First-principles data

With DFT (r2SCAN), we obtain for Sr4La5C18 (C2/m) a difference in %R between polarizations (λ = 633 nm) of 57 points, an avg. imaginary dielectric constant from band-to-band transitions (800–2500 nm) of 10.6, a volume-normalized absorption cross-section of a small spherical particle in water, averaged over λ = 700–1350 nm of 35.0 μm² per μm³ and a volume-normalized absorption cross-section of a small spherical particle in water, averaged over λ = 400–700 nm of 18.8 μm² per μm³. Calculations on TaNbS4 (P-6m2) with DFT (r2SCAN) yield a difference in %R between polarizations (λ = 633 nm) of 7 points. Calculations on Li2Zr3N4 (R-3m) with DFT (r2SCAN) yield a difference in %R between polarizations (λ = 633 nm) of 10 points and a color coordinate difference a* − b* of -39. Calculations on Sr3LaFe2Mo2O12 (P-4) (wavelength: 633, thickness: 10) with DFT (r2SCAN) yield a difference in %R between polarizations (λ = 633 nm) of 2 points, a volume-normalized absorption cross-section of a small spherical particle in water, averaged over λ = 400–700 nm of 2.5 μm² per μm³, a volume-normalized absorption cross-section of a small spherical particle in water, averaged over λ = 700–1350 nm of 20.3 μm² per μm³ and an avg. imaginary dielectric constant from band-to-band transitions (800–2500 nm) of 5.9. Calculations on Rb7Na6Cu30Au14 (P4/mmm) (wavelength: 633, thickness: 10) with DFT (r2SCAN) yield a difference in %R between polarizations (λ = 633 nm) of 2 points and a color coordinate difference a* − b* of 6.0. With DFT (r2SCAN), we obtain for KTaO2F (P3121) a difference in %R between polarizations (λ = 633 nm) of 30 points, an avg. imaginary dielectric constant from band-to-band transitions (800–2500 nm) of 6.6, a volume-normalized absorption cross-section of a small spherical particle in water, averaged over λ = 700–1350 nm of 32.5 μm² per μm³ and a volume-normalized absorption cross-section of a small spherical particle in water, averaged over λ = 400–700 nm of 34.4 μm² per μm³. Calculations on Li16Cu5Al11 (I-43m) with DFT (r2SCAN) yield a difference in %R between polarizations (λ = 633 nm) of 0 points and a color coordinate difference a* − b* of 45. With DFT (r2SCAN), we obtain for SrCaV2O6 (Pmn21) (wavelength: 633, thickness: 10) a difference in %R between polarizations (λ = 633 nm) of 0 points, a volume-normalized absorption cross-section of a small spherical particle in water, averaged over λ = 400–700 nm of 2.2 μm² per μm³, a volume-normalized absorption cross-section of a small spherical particle in water, averaged over λ = 700–1350 nm of 21.4 μm² per μm³ and an avg. imaginary dielectric constant from band-to-band transitions (800–2500 nm) of 1.2.